Simulation summary

crystal & system & functional & remark & result \\
\hline
reaction Ru(tmm)(CO)2* → Ru(tmm)(CO)* + CO* on Ru(10-11) & tmm: trimethylenemethane & rev-vdW-DF2 & this method puts whole depositions too far uphill & surface reaction energy ΔE, each adsorbate in its own cell -0.38 eV \\
reaction Mo(PhEt)* → Mo* + PhEt* on Mo(321) & PhEt: ethylbenzene & optB88-vdW//rev-vdW-DF2 & this method puts whole depositions too far uphill & surface reaction energy ΔE, each adsorbate in its own cell 0.13 eV \\
reaction Ir(cyclo[CCH2CH2CHCHCH2CH2CH])* → Ir* + cyclo[CCH2CH2CHCHCH2CH2CH]* on Ir(111) precovered with 3.9 C per nm² & supercell area of 1.03 nm² & RPBE//rev-vdW-DF2 & this method puts whole depositions too far uphill; the layer rearranges into a higher form than its reference, and a lower one may exist; the search may have missed a lower arrangement of the layer & surface reaction energy ΔE, each adsorbate in its own cell 2.16 eV \\
SiOCH, modeled as methylated amorphous SiO2 with 2.8 Si-CH3 and 1.4 OH per nm² & reaction Hhfac → hfac* + H* (by O-H scission, opening one of the surface's Si-O bonds; Hhfac = hexafluoroacetylacetone (enol)), surface cell area 1.45 nm² & optB88-vdW//r2SCAN+rVV10 & not checked against measurements; one patch of a glass that a learned potential made; the slab may have a lower form & energy change of reaction from isolated reactants to adsorbed products -0.02 eV \\
reaction Al(hfac)(CH3)* → Al(CH3)* + hfac* on Rh(211) & hfac: hexafluoroacetylacetonate & rev-vdW-DF2 & this method puts whole depositions too far uphill & surface reaction energy ΔE, each adsorbate in its own cell 0.70 eV \\
reaction Ti(N(CH3)2)2(NH2)Cl* → Ti(N(CH3)2)2(NH2)* + Cl* on N/Ti-terminated TiN(100) & - & optB88-vdW//rev-vdW-DF2 & this method puts whole depositions too far uphill & surface reaction energy ΔE, each adsorbate in its own cell 1.10 eV \\
the reaction SiCl3I* → SiCl3* + I* on Si-terminated MnP-type RhSi(011) (axes b < a < c) & - & RPBE//rev-vdW-DF2 & not checked against measurements & surface reaction energy ΔE, each adsorbate in its own cell -0.79 eV \\
dissociation of adsorbed C2H2 into adsorbed CHC and H on the Co/Si-terminated CoSi(100) surface & - & RPBE//rev-vdW-DF2 & not checked against measurements & surface reaction energy ΔE, each adsorbate in its own cell 0.45 eV \\
elementary reaction *Al(acac)I2 → *Al(acac)I + *I over Al/Ni-terminated NiAl(110) & acac: acetylacetonate & rev-vdW-DF2 & this method puts whole depositions too far uphill & surface reaction energy ΔE, each adsorbate in its own cell -0.93 eV \\
BHF2* → BF2* + H* on W(110) & - & optB88-vdW//rev-vdW-DF2 & not checked against measurements & surface reaction energy ΔE, each adsorbate in its own cell 0.00 eV \\
H/Si(110) at a coverage of one H on every top-layer Si atom & etch step (*Si)(*SiH)2SiF + F2(g) → (*SiH)2SiF2 + *SiF (F2 breaking the Si-Si back bond), cell area 1.25 nm² & r2SCAN+rVV10 & not checked against measurements & reaction energy from separated reactants to product -7.60 eV \\
reaction CH* → C* + H* on Si-terminated HfSi(210) (axes b < c < a) & - & optB88-vdW//rev-vdW-DF2 & not checked against measurements; the surface itself rearranges & surface reaction energy ΔE, each adsorbate in its own cell 0.98 eV \\
amorphous phase of Na2Si2O5 & reaction Na-O + H2O → Na-OH + H-O of one molecule with one Na-O bond, at a representative 2.2 Å Na–O bond, with the attacked Na coordinated by 6 O, and the leaving O by 1 Si and 3 Na at 93°, 103° and 124° to that bond & r2SCAN on r2SCAN+rVV10 geometries & the same calculation in r2SCAN+rVV10 missed its lab check on reaction energies; a learned potential made the glass; other bonds change too; the search is unsure in glasses with a metal; the attacked bond doesn't fully break & reaction energy relative to the gas-phase molecule and the pristine glass (negative = exothermic) 0.22 eV \\
bare Co(0001) & reaction AcOH → C2H3O2* + H* (by C-H scission; AcOH = acetic acid), 0.84 nm² cell & r2SCAN+rVV10 & not checked against measurements & energy change of reaction from isolated reactants to adsorbed products -0.96 eV \\
H2O* + I* → HI* + OH* on Si-terminated Mo3Si(110) & - & optB88-vdW//rev-vdW-DF2 & not checked against measurements & surface reaction energy ΔE, each adsorbate in its own cell 0.67 eV \\
scission of surface-bound CH3N(C)CH2CHNC into surface-bound CH3N(C)CH2CH and CN on the Al/Co termination of CoAl(110) & - & RPBE//rev-vdW-DF2 & not checked against measurements; the program warned about an electronic state & surface reaction energy ΔE, each adsorbate in its own cell -0.14 eV \\